Formula, Space group, Case, Method, Remark, Result
the gas-phase reaction IrCp(CO)(NH3) → IrCp(CO) + NH3, -, -, a collision-limit estimate on CCSD(T)//PBE0-D3(BJ), not checked against measurements; a ground state's spin is unsure, upper bound on log10(k∞/s⁻¹) at 200 °C 1.1; upper bound on log10(k∞/s⁻¹) at 300 °C 4.1; upper bound on log10(k∞/s⁻¹) at 400 °C 6.1
pseudomorphic Zr on bare TaC(100), -, -, r²SCAN+rVV10, this method missed its lab check on wetting, "energy change per atom on transferring metal from its unstrained bulk to monolayer 1 (negative when it wets) -0.43 eV; per-atom energy of added monolayer 2 with the unstrained bulk metal as zero 0.01 eV; per-atom energy of added monolayer 3 with the unstrained bulk metal as zero 0.03 eV; Δγ for the first monolayer, bulk-metal reference -0.70 J/m^2; first-layer binding energy per atom with respect to isolated gas-phase atoms (positive if bound) 6.39 eV"
hydroxylated monoclinic ZrO2(-111) with 4.5 bridging OH nm⁻², -, "reaction O-H* + Hf(NMe2)4 → O-Hf(NMe2)3* + HNMe2 (Hf(NMe2)4 = tetrakis(dimethylamido)hafnium) at a full inhibitor layer of acetylacetone (enol) (bound by Hacac + OH* → C5H7O2* + H2O; 3.0 per nm²), in-plane cell area 1.33 nm², pressure of the gas 10 Pa", transition-state theory on ωB97M-V//r²SCAN+rVV10, not checked against measurements; a higher saddle may lie on the way; an unconfirmed saddle; the separated products may be too high; with estimated vibrations, "log10 of the net turnover frequency in s⁻¹ at 150 °C, neglecting competing reactions -31.6; log10 of the net turnover frequency in s⁻¹ at 250 °C, neglecting competing reactions -27.1; log10 of the net turnover frequency in s⁻¹ at 350 °C, neglecting competing reactions -24.1"
anatase TiO2 with 1 La for Ti and 1 P for Ti in 8 formula units, -, "lowest arrangement found, stress-free, space group P1, the ideal anatase cell's axes a ≤ b, single domain at 0 K and fixed strain", PBEsol, the same calculation in r2SCAN+rVV10 missed its lab check; the anatase cell is probably only metastable; the anatase cell is partly reconstructed, smallest principal value of the zero-frequency dielectric tensor 16.3; intermediate principal component of the diagonalized static dielectric tensor 25.8; static dielectric constant εs (largest principal component) 28.4
amorphous SiO2 with 4.1×10¹⁴ OH/cm², -, "tricarbonyl(2,3-dimethylbutadiene)ruthenium adsorbed on a full inhibitor layer of butylphosphonic acid (bound by BuPO3H2 + OH* → PC4H10O3* + H2O; 3.4 per nm²), in-plane cell area 1.45 nm², pressure of the gas 10 Pa", transition-state theory on optB88-vdW//r²SCAN+rVV10, not checked against measurements; one patch of a glass that a learned potential made; the slab has a lower form; with estimated vibrations, "log₁₀ of the equilibrium fractional surface coverage of the undissociated molecule at 250 °C, reactions excluded -6.8"
gas-phase ion-pair formation e⁻ + BF3(NCMe) → BF3⁻ + MeCN⁺ + e⁻, -, NCMe: acetonitrile, ωB97M-V//ωB97X-D3(BJ), not checked against measurements, thermodynamic energy threshold E_thr at 0 K 12.76 eV
amorphous ternary oxide containing indium and gallium in a mole ratio of 3 to 1, -, "O atom (bonded to 3 In; to 4 In without the defect; 2.81 Å from the defect) at an O vacancy (charge +2; the missing O was bonded to 3 In; nearest metals In at 2.2 Å, In at 2.3 Å, In at 2.3 Å, In at 3.6 Å and In at 3.6 Å)", r2SCAN, "such values missed their lab check; a learned potential made the glass; the sign means little, as η is near 1", ¹⁷O C_Q 3.86 MHz; quadrupole asymmetry parameter η 0.90
(110) surface of ZnF2 with one extra ZnF2 unit, -, "reaction Zn(CH3)* + F* + CH4(g) → Zn(CH3)2* + HF(g) at the added Zn atom (originally bonded to 5 F), cell area 1.65 nm²", rev-vdW-DF2//r²SCAN+rVV10, not checked against measurements; a state may be metastable, reaction energy for uptake of the ligand 1.88 eV
gas-phase ion-pair formation e⁻ + AuMe(PMe3) → Au(PMe3)⁺ + CH3⁻ + e⁻, -, -, B2GP-PLYP-D3(BJ)//ωB97X-D3(BJ), not checked against measurements, thermodynamic energy threshold E_thr at 0 K 8.85 eV
monoclinic hafnium oxide, P21/c, "Sn(Hf) center, charge state -2", PBEsol, -, nearest-neighbor Sn–O distance 2.13 Å; k_stretch(Sn–O) for the nearest O 5.4 eV/Å²; Sn–O distance to the 2nd nearest O atom 2.16 Å; bond-stretching force constant between tin and its 2nd closest oxygen atom 3.9 eV/Å²; Sn–O distance (3rd nearest O atom) 2.29 Å; spring constant for stretching between tin and the 3rd closest oxygen atom 1.5 eV/Å²
180° polarization domain wall on (21-30) in wurtzite-structure CuI, -, "IDB* with kinks 2.5 u.c. apart, migration step = shift of the existing kinks", HSE06 on r²SCAN+rVV10 geometries, not checked against measurements; small changes of the gap are unreliable, "computed VBM–CBM gap (of a single domain, on the supercell's k-mesh) 2.63 eV; computed VBM–CBM gap (with the walls, on the supercell's k-mesh) 2.58 eV; VBM energy measured from the VBM of a single domain -0.04 eV; conduction band edge energy referenced to the single-domain conduction band edge -0.09 eV"
beta-gallium oxide, -, "V(O)–N(O), charge -1, at a 4-fold site of O and a 3-fold site of O, C1 symmetry, local vibrational mode: the only one, mainly a stretch of Ga-N", HSE06 at r²SCAN's lattice, "its lab check passed, but had no case like this; may lie within the host's longitudinal optical band", ν_harm 848 cm^-1
vacuum-separated Hf0.5Zr0.5O2 (001) slab containing 6 cation layers and constructed from the monoclinic structure (space group P21/c), -, "Hf and Zr ordered on alternate planes, each surface having 1 × (2 N in place of 3 O) per 27 Å²", r²SCAN+rVV10, not checked against measurements, "distance between cation planes 1 and 2, counting from the side with the higher vacuum potential 2.509 Å; distance between cation planes 2 and 3, counting from the side with the higher vacuum potential 2.613 Å; distance between cation planes 3 and 4, counting from the side with the higher vacuum potential 2.626 Å; distance between cation planes 4 and 5, counting from the side with the higher vacuum potential 2.613 Å; distance between cation planes 5 and 6, counting from the side with the higher vacuum potential 2.421 Å"
antipolar Pbca phase of Hf0.5Zr0.5O2 with 6.25% Si substitution on the cation sublattice, -, "epitaxial constraint: polar phase (111), biaxial strain 0%, orientation of lowest energy for this phase, 1 SQS, Hf15Zr15Si2O64", LDA, not checked against measurements, shortest pseudocubic lattice parameter 4.968 Å; bpc (apc ≤ bpc ≤ cpc) 5.003 Å; longest pseudocubic axis 5.174 Å
amorphous Al2O3 surface at a coverage of 7.2 F atoms per nm², -, "surface Al atom (bonded to F and 4 O, and to F of the adsorbate; 1.8 Å below the adsorbate-free surface's top heavy atom) beside intact adsorbed CHF3, adsorbate coverage of 0.90 per nm²", PBEsol ΔSCF on r²SCAN+rVV10 geometries, "its lab check passed, but had no case like this; one small patch, and a learned potential made the glass; the surface is metastable, as it has a lower form; its calibration, in a metal, may not carry over", "EB(Al 2p3/2) (adsorbate-free surface E_vac = 0, calibrated to one experimental line) 81.83 eV"
amorphous In-Zn oxide (In:Zn = 1:3), -, "O atom (bonded to 2 In and 3 Zn at 2.06 to 2.23 Å), defect-free, quenched sample 2", HSE06 on r²SCAN geometries, such values missed their lab check; a learned potential made the glass, ¹⁷O C_Q -1.43 MHz
the gas-phase dissociative electron attachment e⁻ + Fe(C2H4)(CO)3 → Fe(C2H4)(CO)2⁻ + CO, -, -, PBE0-D3(BJ)//ωB97X-D3(BJ), not checked against measurements; a ground state's spin is unsure, thermodynamic energy threshold E_thr at 0 K -0.29 eV
NHNH(ads) on HfN(100) with Hf/N termination, -, -, detailed balance with unit sticking on optB88-vdW//rev-vdW-DF2, the same calculation in rev-vdW-DF2 missed its lab check on binding energies; the program warned about an electronic state, log10 of the desorption rate constant in s⁻¹ at 200 °C -16.7; log10 of the desorption rate constant in s⁻¹ at 300 °C -10.9; log10 of the desorption rate constant in s⁻¹ at 400 °C -6.8
amorphous 3:2:1 indium-gallium-zinc oxide, -, "O atom (bonded to 3 In; 3.93 Å from the defect) at an O vacancy holding one H (charge -1; as H on metal; the missing O was bonded to 2 In and 1 Zn; nearest metals In at 2.0 Å, Zn at 2.3 Å, In at 2.5 Å, Ga at 2.8 Å and Ga at 3.4 Å)", HSE06 on r²SCAN geometries, "such values missed their lab check; a learned potential made the glass; it may ionize in a larger cell; metals trap two of the electrons, and in HSE06 such forms are almost never as stable as charge +1", ¹⁷O C_Q 4.92 MHz
gaseous SnCl2(OH), -, name: dichloro(hydroxo)tin, CCSD(T)//ωB97X-D3(BJ), not checked against measurements, VIE 9.40 eV; adiabatic IE 8.45 eV; vertical electron affinity (VEA) 3.04 eV; adiabatic electron affinity (AEA) 3.86 eV; vertical detachment energy (VDE) of the anion 4.51 eV
wurtzite GaN, P63mc, "Fe on Ga's site, charge -1, spin 2, about Cs symmetry, nucleus: Fe with 4 N at 2.03 to 2.06 Å, part of the defect and with the most spin", PBEsol on HSE06 geometries, not a gapped ground state in this method, integrated spin magnetization in the atom's Voronoi volume 3.420 electrons
Mo(110) + (2×1)-O(3-fold hollow) at θ = 1/2, -, "tricarbonyl(2,3-dimethylbutadiene)ruthenium adsorbed, supercell area of 1.12 nm²", r²SCAN+rVV10, includes a rearrangement of the surface, Δμ per cell on adsorption (positive for positive end outward) 0.50 e Å; ΔΦ_ads -0.81 eV; zero-point energy (ZPE) contribution to the adsorption energy -0.01 eV; molar entropy of adsorption (harmonic) at 250 °C and 1 bar -254 J/(mol K)
gas-phase reaction Ir(acac)(CO)2 + H2 → IrH(CO)2 + Hacac, -, acac: acetylacetonato, CCSD(T)//PBE0-D3(BJ), not checked against measurements, "molar enthalpy of reaction, Δ_rH_m, at 298 K 192.3 kJ mol⁻¹"
W(NtBu)2(NMe2)2 adsorbed on bare anatase TiO2(101), -, "adsorbed without dissociation, 0.52/nm²", r²SCAN+rVV10, -, "Q_Bader(adsorbate), net 0.25 e; E_vac(after adsorption) − E_vac(before adsorption) -0.95 eV"
clean (110) surface of NiAl, -, "surface Ni atom (bonded to H, 6 Al and 4 Ni, and to Al of the adsorbate; level with the adsorbate-free surface's top heavy atom) beside intact adsorbed AlHMe2, adsorbate coverage of 1.08 per nm²", RPBE ΔSCF on r²SCAN+rVV10 geometries, "its lab check passed, but had no case like this; partly dissociated, with a bond stretched by over 18%", "Ni 2p3/2 core-level binding energy (CLBE, Fermi-level reference, aligned to one measured peak) 853.22 eV; ΔEB(Ni 2p3/2) relative to the substrate line 0.35 eV"
lanthanum-doped wurtzite GaN (33.3% of cation sites), -, "(0001) film, biaxial strain ε = +1%, one quasi-random cation arrangement in a Ga32La16N48 cell", r²SCAN+rVV10, not checked against measurements, piezoelectrically stiffened longitudinal sound velocity along the c axis 5.77 km/s
Ni(acac)2 adsorbed on Ni/Si-terminated NiSi(111) precovered with 2.6 H per nm², -, "1.54 nm² cell, acac: acetylacetonate", RPBE//rev-vdW-DF2, the same calculation in rev-vdW-DF2 missed its lab check on clean surfaces; it binds differently on the clean surface, change in E_ads with respect to the pristine surface (positive = less strongly bound) 0.44 eV
gas-phase dissociation Ru(allyl)I → Ru(allyl) + I, -, -, PBE0-D3(BJ)//ωB97X-D3(BJ), not checked against measurements, energy required to break the bond at T = 0 K 3.11 eV
B_Se in free-standing monolayer 1T-PtSe2, -, -, HSE06, "such sites, shapes and spins missed their lab check", total magnetic moment (spin only) in charge state +1 2 μB; minimum B–Pt distance for defect charge +1 2.08 Å; net Bader charge of B in the +1 charge state 0.73 e; total magnetic moment (spin only) in charge state 0 1 μB; minimum B–Pt distance for defect charge 0 2.03 Å; net Bader charge of B in the 0 charge state 0.69 e
Rh_2 cluster on graphene, -, unreacted adsorbed state, r²SCAN+rVV10, this method missed its lab check, energy of the heaped or upright form less the flat-lying form 0.54 eV
gaseous CuS, -, name: copper monosulfide, B2GP-PLYP-D3(BJ)//ωB97X-D3(BJ), not checked against measurements, VIE 8.54 eV; adiabatic IE 8.55 eV; vertical electron affinity (VEA) 2.02 eV; adiabatic electron affinity (AEA) 2.04 eV; vertical detachment energy (VDE) of the anion 2.03 eV
regular Si-N bond near the interface of Si2N2O on Si(001), -, "2.2 Å into the amorphous Si2N2O from interface 1, total charge 0, reaction: Si-N + HF → Si-F + H-N", HSE06, one path at one site in one model; the bonds that change differ from those named; may include a change elsewhere in the stack; not checked against measurements, initial-state energy relative to the isolated neutral site and gas-phase HF 1.03 eV; ΔEFS vs. neutral site + HF(g) -0.83 eV